Calculated properties

BiPO4 in P21/m by G0W0@r2SCAN (with r2SCAN's spin-orbit coupling added) → calculated spin-orbit-corrected G0W0 minimum direct gap 5.71 eV, calculated difference between the direct and fundamental band gaps (G0W0+SOC) 0.13 eV
antifluorite K$_2$Se by G0W0@r2SCAN (with r2SCAN's spin-orbit coupling added) → calculated spin-orbit-corrected G0W0 minimum direct gap 4.09 eV, calculated difference between the direct and fundamental band gaps (G0W0+SOC) 0.09 eV
scotlandite (PbSO$_3$) by G0W0@r2SCAN (with r2SCAN's spin-orbit coupling added) → calculated spin-orbit-corrected G0W0 minimum direct gap 4.65 eV, calculated difference between the direct and fundamental band gaps (G0W0+SOC) 0.00 eV
monoclinic Cs$_2$KBiCl$_6$ in P2$_1$/c by G0W0@r2SCAN (with r2SCAN's spin-orbit coupling added) → calculated spin-orbit-corrected G0W0 minimum direct gap 5.48 eV, calculated difference between the direct and fundamental band gaps (G0W0+SOC) 0.02 eV